Relaxed structures from a DFT study of these cases:
- C on O's site with added H near the interface of amorphous HfO2 on amorphous InGa3Zn2O8
- C on O's site near the interface of amorphous HfO2 on amorphous InGa3Zn2O8

They can include metastable forms and reference structures, such as a clean host or a free molecule. Learned potentials proposed many of the starting structures, and made any amorphous part.

A periodic cell (CGa30Hf40In10O159Zn20, charge +2), relaxed in r2SCAN:
260
Lattice="11 0 0 0 11 0 0 0 25.96" pbc="T T T"
Ga 0.882 4.876 0.196
O 0.612 1.35 0.406
Ga 1.816 9.36 0.565
O 4.285 0.005 0.669
O 4.511 5.761 0.739
O 0.608 8 0.803
O 3.465 8.479 0.927
Zn 4.737 1.911 0.978
O 10.262 5.846 0.977
In 9.706 2.478 1.107
O 7.691 9.99 1.337
Zn 7.262 0.881 1.723
O 1.816 5.514 1.715
O 7.183 5.884 1.688
Zn 7.084 7.993 1.779
In 9.769 9.87 1.856
Zn 5.699 4.593 2.03
O 1.004 10.357 1.956
Ga 1.375 1.304 2.139
Ga 4.494 9.793 2.111
O 3.124 2.039 2.176
O 6.196 2.638 2.157
Ga 0.492 6.792 2.297
O 9.056 7.836 2.324
In 3.464 6.781 2.441
O 9.328 0.905 2.504
O 0.559 3.046 2.464
Ga 8.88 5.624 2.52
O 8.889 3.738 2.627
Zn 2.561 3.848 2.696
O 5.248 8.095 2.855
O 5.763 0.077 2.989
O 1.692 7.871 3.201
O 4.219 4.844 3.334
O 3.326 10.218 3.492
O 10.543 5.846 3.6
Zn 4.086 1.068 3.684
Zn 7.467 2.933 3.655
Ga 1.496 9.69 3.744
Ga 0.101 4.112 3.938
O 1.135 0.79 4.076
O 10.261 9.698 4.067
O 8.082 6.114 4.242
In 10.049 0.877 4.536
In 9.027 7.976 4.468
Ga 6.72 10.661 4.48
O 1.831 4.364 4.636
Ga 5.462 7.844 4.707
O 7.075 8.902 4.737
O 3.553 6.886 4.769
O 7.986 1 4.961
Ga 3.498 5.028 5.084
O 3.699 2.132 5.193
O 10.208 3.091 5.193
O 6.598 3.622 5.192
Ga 7.278 5.244 5.6
O 1.573 9.295 5.603
O 5.899 6.434 5.812
In 1.912 1.411 5.934
O 5.799 0.29 5.951
Ga 2.688 7.944 5.991
Zn 5.027 2.973 6.235
O 4.476 8.705 6.276
O 9.66 7.926 6.458
O 10.822 0.431 6.593
Zn 10.905 9.389 6.557
Ga 7.404 1.132 6.764
O 3.778 4.591 6.901
Ga 10.386 3.393 7
Ga 4.607 10.409 7.011
O 1.201 2.89 7.239
O 8.207 5.221 7.242
O 2.917 0.1 7.292
Zn 5.384 7.283 7.416
O 2.016 7.06 7.454
O 9.049 2.274 7.647
O 6.289 2.355 7.589
Zn 1.702 5.074 7.569
Ga 8.841 6.921 7.726
O 8.227 10.758 7.795
O 10.783 4.834 8.138
O 7.195 7.741 8.228
Ga 9.883 0.538 8.251
O 5.616 10.412 8.538
O 0.167 9.799 8.627
In 7.663 3.616 8.696
Ga 2 10.322 8.716
Ga 4.188 4.662 8.923
O 4.445 6.694 8.948
Ga 7.272 9.519 8.887
Zn 1.779 2.523 8.987
O 3.795 2.821 9.089
Zn 5.466 1.504 9.178
Ga 2.597 7.278 9.268
O 3.238 9.096 9.285
O 9.722 7.06 9.374
O 6.015 4.701 9.473
O 2.409 5.344 9.553
O 1.906 0.703 9.88
Ga 10.239 5.346 9.885
O 9.912 0.998 10.071
In 6.285 6.698 10.101
Ga 10.505 8.704 10.079
O 7.123 2.094 10.151
O 8.698 9.474 10.258
O 8.858 4.197 10.366
O 6.215 8.863 10.432
O 1.17 7.756 10.477
Ga 4.584 9.828 10.453
O 4.744 0.613 10.697
O 1.261 3.038 10.771
Ga 8.273 0.928 10.98
In 3.345 2.022 11.128
Zn 0.525 0.445 11.15
Ga 1.953 4.775 11.415
O 0.07 5.223 11.522
O 3.686 4.063 11.567
Zn 7.431 3.508 11.686
C 7.854 6.826 11.803
Ga 7.597 9.07 11.836
O 0.069 9.597 11.789
O 5.25 6.568 11.913
In 10.45 3.032 12.084
O 4.096 9.226 12.137
O 7.326 10.879 12.22
Ga 1.191 8.044 12.391
O 8.561 2.047 12.472
Ga 4.902 4.938 12.561
O 8.314 6.128 12.607
O 2.134 6.348 12.731
O 3.078 1.119 12.941
O 0.256 1.218 12.929
Zn 5.464 8.155 12.976
O 6.208 3.787 13.096
O 1.393 3.772 13.278
O 10.675 7.441 13.386
Zn 10.396 10.431 13.421
Zn 3.358 10.274 13.499
O 9.804 4.094 13.807
Hf 0.235 5.504 13.785
O 2.133 8.626 14.008
Hf 7.373 0.919 14.087
Hf 1.874 2.071 14.163
O 4.272 5.233 14.303
Hf 3.155 6.897 14.619
O 8.848 10.727 14.594
O 4.968 7.909 14.8
O 5.702 1.873 14.963
Zn 9.713 7.835 14.996
Hf 5.368 3.82 15.231
O 0.221 10.371 15.16
O 6.173 10.472 15.179
O 8.534 2.143 15.333
O 1.625 5.695 15.262
O 3.016 10.877 15.338
O 3.187 2.898 15.511
O 7.084 4.911 15.64
O 10.075 5.895 15.576
Hf 8.955 4.143 15.718
O 0.708 1.846 15.81
O 8.123 8.075 16.006
Hf 9.963 0.792 16.064
Hf 1.638 9.43 16.121
Hf 4.727 0.55 16.286
Hf 6.2 8.706 16.297
O 2.711 7.628 16.539
O 10.949 8.047 16.695
O 10.998 4.007 16.951
Hf 0.668 6.108 17.034
Hf 1.895 2.947 17.189
O 5.309 3.946 17.215
O 4.698 9.696 17.33
O 5.514 7.136 17.5
O 9.894 10.374 17.537
O 6.035 1.101 17.727
O 8.463 4.262 17.683
O 9.613 1.83 17.846
O 3.527 1.73 17.855
Hf 6.796 5.497 17.855
Hf 9.024 8.5 17.855
O 2.105 10.103 17.88
O 2.177 4.822 17.977
O 7.268 9.521 18.047
Hf 3.69 8.028 18.382
O 1.081 1.756 18.653
O 8.194 6.788 18.662
Hf 10.097 3.623 18.846
Hf 5.283 2.745 18.887
O 10.761 5.732 18.857
O 1.703 7.517 18.995
Hf 10.203 0.458 19.229
Hf 2.71 0.456 19.35
Hf 6.584 10.997 19.39
O 6.152 4.65 19.532
O 3.884 6.379 19.609
O 10.128 8.37 19.565
O 6.996 2.061 19.855
Hf 1.817 5.616 19.906
O 4.686 0.92 20.03
O 3.524 9.398 19.971
O 8.501 10.779 20.141
O 8.883 4.483 20.22
O 0.848 10.703 20.176
O 0.763 3.912 20.306
O 4.157 3.42 20.445
Hf 9.467 6.439 20.434
O 9.909 2.076 20.462
Hf 0.916 8.716 20.53
O 6.245 9.799 21.04
O 2.374 1.577 21.151
Hf 4.755 5.307 21.194
Hf 7.637 3.295 21.315
O 0.413 6.739 21.27
O 8.101 7.671 21.322
Hf 0.588 2.334 21.545
O 2.692 5.608 21.732
Hf 4.426 9.047 21.85
Hf 8.206 9.61 21.861
Hf 4.207 2.007 22.042
O 6.638 4.902 22.04
O 5.329 7.186 21.99
O 10.34 9.448 21.968
O 2.328 8.427 22.07
O 9.14 5.662 22.432
O 6.225 2.154 22.516
O 4.219 10.958 22.527
O 4.237 3.98 22.913
Hf 7.273 6.673 22.943
O 8.7 2.833 22.973
Hf 1.663 6.768 23.075
O 0.458 0.955 23.245
O 0.485 3.501 23.154
O 7.289 8.691 23.524
O 8.74 10.761 23.523
Hf 10.735 10.165 23.783
Hf 9.655 4.407 23.913
O 3.18 1.72 24.045
O 0.379 8.206 23.98
O 4.29 8.92 24.011
Hf 7.107 2.208 24.416
O 3.127 6.369 24.402
O 0.339 5.801 24.524
O 5.814 5.979 24.476
Hf 3.936 10.857 24.562
O 6.083 0.307 24.68
Hf 1.273 2.198 24.689
O 8.547 6.498 24.702
Hf 4.148 4.496 24.795
O 1.912 10.304 24.966
O 8.056 3.9 25.131
Hf 7.531 9.984 25.167
O 5.429 3.019 25.418
Hf 10.22 7.371 25.409
Hf 4.662 7.473 25.362
O 2.345 3.837 25.501
O 9.648 9.418 25.548
O 10.69 3.517 25.559
Zn 7.223 5.488 25.797
O 8.205 1.271 25.902
O 6.317 8.403 25.956

A periodic cell (CGa30Hf40In10O159Zn20, charge +3, net moment 1 μB), relaxed in r2SCAN:
260
Lattice="11 0 0 0 11 0 0 0 25.96" pbc="T T T"
Ga 0.845 4.921 0.132
O 0.609 1.466 0.534
Ga 1.791 9.424 0.572
O 4.352 10.972 0.657
O 4.498 5.754 0.789
Zn 4.823 1.872 0.933
O 10.255 5.883 0.939
O 0.445 8.175 0.875
O 3.406 8.486 0.932
In 9.701 2.46 1.075
O 7.71 9.982 1.299
O 1.808 5.629 1.602
Zn 7.288 0.855 1.718
O 7.18 5.854 1.698
Zn 7.084 7.979 1.741
In 9.792 9.834 1.836
Zn 5.676 4.585 2.031
O 1.046 10.417 1.985
O 3.193 2.005 2.097
Ga 4.501 9.806 2.12
Ga 1.422 1.343 2.229
O 6.189 2.653 2.166
Zn 2.643 3.88 2.246
Ga 0.482 6.844 2.267
O 9.019 7.813 2.323
O 9.351 0.888 2.495
Ga 8.912 5.599 2.499
In 3.458 6.809 2.469
O 8.924 3.716 2.556
O 0.815 3.171 2.672
O 5.252 8.109 2.838
O 5.789 0.096 2.989
O 1.705 7.877 3.213
O 4.042 4.775 3.331
O 3.357 10.25 3.516
Zn 7.527 2.92 3.611
O 10.597 5.852 3.568
Zn 4.129 1.134 3.663
Ga 1.519 9.7 3.737
O 10.282 9.659 4.047
O 1.141 0.773 4.107
Ga 0.254 4.206 4.104
O 8.166 6.048 4.24
In 10.052 0.846 4.529
In 9.03 7.949 4.456
Ga 6.728 10.662 4.483
Ga 5.496 7.853 4.686
O 7.098 8.907 4.727
O 3.617 6.865 4.772
O 7.992 0.991 4.953
Ga 3.478 4.984 5.117
O 3.647 2.215 5.155
O 10.231 3.086 5.178
O 6.653 3.572 5.16
O 1.634 4.765 5.308
Ga 7.32 5.193 5.577
O 1.61 9.313 5.603
O 6.007 6.452 5.753
O 5.796 0.278 5.965
In 1.961 1.287 5.953
Ga 2.729 7.955 5.957
Zn 5.072 2.944 6.193
O 4.519 8.672 6.277
O 9.662 7.867 6.46
Zn 10.915 9.327 6.525
O 10.75 0.326 6.567
Ga 7.421 1.133 6.754
O 4.051 4.584 6.875
Ga 10.416 3.255 6.994
Ga 4.651 10.354 7.033
Zn 1.425 5.287 7.203
O 2.977 0.058 7.328
O 1.138 2.627 7.282
O 8.182 5.185 7.26
Zn 5.368 7.148 7.357
O 2.032 7.118 7.453
O 9.02 2.21 7.635
O 6.283 2.321 7.598
Ga 8.833 6.872 7.728
O 8.195 10.704 7.754
O 10.784 4.736 8.11
Ga 9.86 0.455 8.231
O 7.177 7.664 8.267
O 0.204 9.751 8.621
O 5.61 10.334 8.603
In 7.668 3.59 8.676
Ga 2.024 10.284 8.73
Ga 4.157 4.62 8.839
Ga 7.276 9.462 8.82
O 4.461 6.648 8.919
Zn 1.791 2.553 9.008
O 3.792 2.792 9.137
Zn 5.421 1.532 9.2
Ga 2.618 7.221 9.27
O 3.26 9.045 9.274
O 9.763 6.982 9.354
O 6.021 4.644 9.537
O 2.432 5.318 9.575
O 1.921 0.652 9.91
Ga 10.297 5.279 9.86
O 9.857 0.922 10.049
Ga 10.581 8.622 10.041
O 7.115 2.058 10.138
In 6.246 6.65 10.085
O 8.76 9.36 10.11
O 8.908 4.131 10.376
Ga 4.591 9.828 10.415
O 1.204 7.703 10.5
O 6.24 8.805 10.526
O 4.791 0.605 10.76
O 1.229 3.003 10.78
Ga 8.268 0.94 11.018
Zn 0.479 0.389 11.105
In 3.286 1.923 11.191
Ga 1.953 4.716 11.386
O 0.087 5.207 11.526
Zn 7.31 3.485 11.584
Ga 7.756 9.031 11.635
O 3.645 3.951 11.671
O 0.041 9.527 11.806
O 5.252 6.553 11.896
In 10.323 3.09 12.04
C 7.887 6.992 12.031
O 3.95 9.223 12.051
O 7.529 10.713 12.272
Ga 1.199 7.974 12.414
O 8.401 2.06 12.51
Ga 4.802 4.95 12.583
O 0.032 1.233 12.797
O 2.177 6.279 12.789
O 2.845 0.937 12.944
O 8.175 6.295 12.907
Zn 5.16 8.118 12.945
O 6.308 4.034 13.04
O 1.365 3.681 13.312
O 10.677 7.35 13.388
Zn 10.429 10.402 13.449
Zn 3.325 10.183 13.555
O 9.799 4.11 13.831
Hf 0.315 5.437 13.834
Hf 1.585 1.907 14.124
O 2.098 8.541 14.05
Hf 7.401 0.86 14.152
O 4.339 5.203 14.396
Hf 3.178 6.861 14.728
O 8.944 10.679 14.673
O 5.718 2.003 14.798
O 4.984 7.935 14.8
Zn 9.595 7.647 14.941
O 0.563 10.779 15.046
Hf 5.778 3.992 15.12
O 6.152 10.575 15.217
O 8.464 2.119 15.377
O 1.691 5.604 15.356
O 3.029 2.359 15.527
O 3.322 10.491 15.462
O 7.377 5.021 15.649
O 10.176 5.859 15.626
O 0.379 2.197 15.75
Hf 9.188 4.045 15.85
O 8.08 8.059 15.973
Hf 9.958 0.82 16.108
Hf 1.614 9.445 16.142
Hf 4.591 0.899 16.155
Hf 6.196 8.831 16.371
O 2.737 7.645 16.586
O 10.972 8.07 16.597
O 5.412 3.964 17.089
O 0.003 4.092 17.107
Hf 0.738 6.154 17.116
Hf 1.843 2.958 17.17
O 5.537 7.156 17.465
O 10.12 10.358 17.496
O 5.972 1.19 17.607
O 8.481 4.246 17.755
Hf 6.864 5.554 17.844
Hf 9.115 8.503 17.782
O 4.912 9.716 17.784
O 3.514 1.84 17.901
O 9.553 1.823 17.877
O 7.45 9.629 17.903
O 2.154 10.099 17.874
O 2.223 4.81 18.017
Hf 3.724 8.06 18.423
O 1.062 1.752 18.566
O 8.252 6.835 18.64
Hf 5.277 2.808 18.831
Hf 10.091 3.63 18.943
O 10.78 5.755 18.924
O 1.688 7.489 18.953
Hf 6.435 10.947 19.217
Hf 10.115 0.418 19.254
Hf 2.694 0.48 19.336
O 6.152 4.698 19.493
O 10.166 8.419 19.528
O 3.894 6.435 19.646
O 6.936 2.066 19.797
Hf 1.816 5.605 19.939
O 4.647 0.925 19.991
O 3.302 9.399 20.059
O 8.385 10.783 20.071
O 0.807 10.756 20.178
O 0.771 3.892 20.348
O 8.9 4.531 20.309
O 4.176 3.447 20.439
O 9.912 2.063 20.465
Hf 9.483 6.507 20.471
Hf 0.994 8.755 20.496
O 6.138 9.749 20.899
O 2.37 1.58 21.145
Hf 4.756 5.332 21.205
Hf 7.576 3.292 21.265
O 0.43 6.791 21.274
O 8.051 7.689 21.304
Hf 0.584 2.287 21.573
O 2.69 5.637 21.754
Hf 8.092 9.64 21.788
Hf 4.383 9.06 21.872
O 10.255 9.462 21.918
Hf 4.208 2.022 22.017
O 6.641 4.931 22.026
O 5.283 7.195 22.027
O 2.292 8.468 22.132
O 6.222 2.172 22.495
O 9.151 5.773 22.519
O 4.247 10.977 22.533
O 8.717 2.825 22.886
O 4.232 3.987 22.905
Hf 7.23 6.716 22.966
Hf 1.644 6.804 23.087
O 0.546 3.476 23.171
O 0.413 0.961 23.281
O 7.125 8.761 23.444
O 8.645 10.787 23.459
Hf 10.63 10.171 23.716
Hf 9.696 4.356 23.821
O 3.185 1.753 24.039
O 0.38 8.26 24.004
O 4.218 8.933 24.035
Hf 7.122 2.233 24.383
O 3.081 6.351 24.438
O 0.288 5.832 24.487
O 5.763 5.978 24.495
Hf 3.944 10.884 24.568
O 6.083 0.355 24.68
Hf 1.291 2.156 24.738
Hf 4.145 4.493 24.782
O 8.41 6.751 24.768
O 8.055 3.986 25
O 1.913 10.448 25.026
Hf 7.482 9.964 25.126
O 5.457 3.042 25.401
Hf 10.172 7.407 25.39
Hf 4.602 7.479 25.38
O 10.677 3.53 25.534
O 9.584 9.463 25.468
O 2.344 3.824 25.577
Zn 7.227 5.519 25.79
O 8.202 1.342 25.9
O 6.253 8.424 25.954

A periodic cell (CGa30Hf40In10O159Zn20, charge +4), relaxed in r2SCAN:
260
Lattice="11 0 0 0 11 0 0 0 25.96" pbc="T T T"
Ga 0.892 4.928 0.144
O 0.657 1.457 0.512
Ga 1.834 9.426 0.577
O 4.402 10.977 0.662
O 4.545 5.762 0.79
Zn 4.864 1.878 0.945
O 10.297 5.886 0.947
O 0.506 8.164 0.889
O 3.45 8.491 0.937
In 9.754 2.467 1.08
O 7.75 9.99 1.306
O 1.849 5.633 1.622
Zn 7.33 0.858 1.733
O 7.235 5.868 1.7
Zn 7.135 7.99 1.744
In 9.832 9.842 1.852
Zn 5.729 4.591 2.019
O 1.07 10.415 1.994
O 3.225 2.006 2.097
Ga 4.55 9.81 2.124
Ga 1.453 1.344 2.22
O 6.231 2.658 2.178
Zn 2.685 3.88 2.249
Ga 0.522 6.852 2.29
O 9.073 7.838 2.351
O 9.41 0.889 2.497
Ga 8.954 5.59 2.51
In 3.498 6.816 2.461
O 0.834 3.169 2.641
O 8.956 3.708 2.569
O 5.3 8.115 2.832
O 5.824 0.1 3.015
O 4.099 4.773 3.323
O 1.738 7.886 3.254
O 3.396 10.249 3.512
Zn 7.559 2.902 3.633
O 10.627 5.849 3.573
Zn 4.149 1.13 3.663
Ga 1.564 9.724 3.75
O 1.182 0.791 4.112
Ga 0.286 4.197 4.083
O 10.305 9.676 4.125
O 8.203 6.044 4.253
In 10.085 0.872 4.53
In 9.039 7.958 4.478
Ga 6.739 10.666 4.523
Ga 5.519 7.853 4.681
O 3.672 6.871 4.754
O 7.113 8.911 4.759
O 8.001 1.029 4.922
Ga 3.52 4.983 5.097
O 3.679 2.219 5.15
O 10.259 3.096 5.177
O 6.721 3.536 5.229
O 1.682 4.752 5.257
Ga 7.351 5.19 5.583
O 1.659 9.361 5.628
O 6.037 6.448 5.749
Ga 2.749 7.959 5.912
O 5.842 0.252 6.045
In 1.992 1.318 5.973
Zn 5.088 2.931 6.206
O 4.539 8.682 6.291
O 9.608 7.938 6.513
Zn 10.92 9.367 6.471
O 10.833 0.402 6.58
Ga 7.439 1.232 6.72
O 4.048 4.558 6.874
Ga 10.42 3.287 6.994
Ga 4.703 10.326 7.133
Zn 1.475 5.19 7.175
O 1.189 2.736 7.276
O 8.171 5.212 7.288
Zn 5.43 7.181 7.342
O 3.054 0.122 7.371
O 2.025 7.067 7.357
O 9.007 2.259 7.627
O 8.261 10.743 7.605
O 6.252 2.309 7.656
Ga 8.837 6.879 7.765
O 10.765 4.781 8.101
Ga 9.884 0.49 8.206
O 7.166 7.665 8.381
O 0.215 9.784 8.614
In 7.634 3.625 8.694
Ga 7.425 9.502 8.659
O 5.698 10.174 8.733
Ga 2.038 10.32 8.713
Ga 4.163 4.607 8.812
O 4.441 6.674 8.846
Zn 1.776 2.581 9.032
Ga 2.629 7.215 9.127
O 3.783 2.801 9.236
O 3.295 9.07 9.203
Zn 5.386 1.566 9.306
O 9.759 7.017 9.39
O 5.991 4.699 9.538
O 2.453 5.297 9.523
O 1.883 0.685 9.902
Ga 10.273 5.294 9.852
O 9.8 0.955 10.01
Ga 10.629 8.618 10.026
O 8.737 9.419 10.008
In 6.087 6.684 10.142
O 7.046 2.16 10.186
O 8.854 4.21 10.391
O 1.296 7.718 10.356
Ga 4.556 9.756 10.466
O 4.703 0.531 10.809
O 1.11 3.058 10.769
Ga 8.234 1.049 11.009
Zn 0.408 0.397 11.05
O 6.128 8.653 11.06
In 3.195 1.88 11.262
Ga 1.893 4.759 11.297
O 0.077 5.321 11.507
Zn 7.339 3.623 11.65
Ga 7.899 9.134 11.627
O 3.442 3.881 11.845
O 4.953 6.439 11.835
O 0.158 9.47 11.773
O 3.552 9.09 12.026
In 10.28 3.129 12.113
Ga 1.774 8.226 12.133
O 7.451 10.806 12.171
O 8.367 2.135 12.525
O 10.948 1.19 12.716
Ga 4.673 4.88 12.659
C 8.662 7.676 12.745
O 2.083 6.406 12.756
Zn 5.264 8.039 12.846
O 2.696 0.956 13.024
O 6.208 3.99 13.074
O 9.843 7.378 13.08
O 7.646 7.065 13.219
O 1.063 3.728 13.403
Zn 10.454 10.375 13.436
Zn 3.228 10.203 13.632
O 9.53 4.371 13.716
Hf 0.204 5.559 13.749
Hf 7.254 0.881 14.082
O 1.895 8.574 14.099
Hf 1.369 1.895 14.216
O 4.286 5.211 14.484
O 8.838 10.691 14.536
Hf 3.123 6.943 14.718
O 4.93 8.018 14.705
O 5.475 1.939 14.822
Zn 8.378 6.462 14.952
O 0.507 10.935 15.102
Hf 5.706 3.926 15.157
O 6.124 10.548 15.204
O 10.694 2.325 15.331
O 1.599 5.708 15.251
O 8.14 2.094 15.413
O 3.205 10.508 15.512
O 2.646 2.448 15.643
O 7.329 4.986 15.631
O 10.137 5.803 15.605
Hf 9.323 3.832 15.812
Hf 9.728 0.753 16.05
O 7.985 7.906 16.101
Hf 1.459 9.478 16.234
Hf 4.644 0.704 16.276
Hf 6.179 8.8 16.37
O 2.687 7.679 16.578
O 10.986 8.024 16.71
O 0.142 3.986 17.081
O 5.411 3.96 17.124
Hf 0.744 6.159 17.07
Hf 2.003 3.051 17.408
O 10.229 10.328 17.442
O 5.507 7.176 17.477
O 6.076 1.185 17.639
O 4.878 9.801 17.642
O 8.56 4.282 17.659
Hf 9.157 8.466 17.747
O 9.544 1.819 17.825
Hf 6.896 5.57 17.846
O 7.497 9.682 17.845
O 3.61 1.802 17.941
O 2.196 10.027 17.94
O 2.322 4.961 18.001
Hf 3.694 8.107 18.424
O 1.095 1.648 18.523
O 8.264 6.831 18.671
Hf 5.377 2.793 18.857
Hf 10.114 3.63 18.912
O 10.806 5.743 18.884
O 1.716 7.544 19.02
Hf 10.245 0.436 19.186
Hf 6.591 10.991 19.259
Hf 2.792 0.425 19.381
O 6.218 4.707 19.483
O 10.166 8.409 19.54
O 3.921 6.478 19.668
O 7.05 2.08 19.821
Hf 1.853 5.662 19.947
O 4.759 0.938 20.018
O 3.463 9.443 20.058
O 8.519 10.788 20.067
O 0.888 3.853 20.218
O 0.873 10.755 20.215
O 8.942 4.52 20.275
O 10.003 2.07 20.42
O 4.246 3.452 20.433
Hf 9.506 6.498 20.46
Hf 0.957 8.76 20.552
O 6.246 9.771 20.908
O 2.447 1.582 21.123
Hf 4.791 5.347 21.201
Hf 7.641 3.314 21.306
O 0.449 6.764 21.289
O 8.114 7.692 21.325
Hf 0.657 2.298 21.545
O 2.727 5.623 21.759
Hf 8.184 9.644 21.798
Hf 4.471 9.068 21.876
Hf 4.278 2.029 22.025
O 6.676 4.942 22.022
O 5.343 7.2 22.034
O 10.341 9.437 21.952
O 2.357 8.454 22.099
O 6.282 2.184 22.51
O 9.173 5.735 22.499
O 4.313 10.985 22.54
O 8.782 2.817 22.899
O 4.283 3.994 22.906
Hf 7.277 6.721 22.972
O 0.594 3.493 23.135
Hf 1.707 6.807 23.096
O 0.485 0.97 23.258
O 7.185 8.774 23.444
O 8.731 10.783 23.47
Hf 10.718 10.182 23.749
Hf 9.749 4.364 23.827
O 3.238 1.757 24.04
O 0.461 8.266 24.026
O 4.267 8.939 24.038
Hf 7.17 2.239 24.405
O 3.14 6.356 24.438
O 0.34 5.835 24.489
O 5.819 5.984 24.501
Hf 3.994 10.888 24.572
O 6.138 0.357 24.685
Hf 1.341 2.171 24.725
Hf 4.198 4.499 24.785
O 8.48 6.75 24.756
O 8.106 3.993 25.006
O 1.952 10.445 25.024
Hf 7.543 9.972 25.128
O 5.504 3.046 25.413
Hf 10.235 7.411 25.399
Hf 4.659 7.487 25.386
O 10.732 3.534 25.531
O 9.651 9.468 25.488
O 2.392 3.836 25.575
Zn 7.29 5.534 25.792
O 8.252 1.346 25.912
O 6.316 8.425 25.948
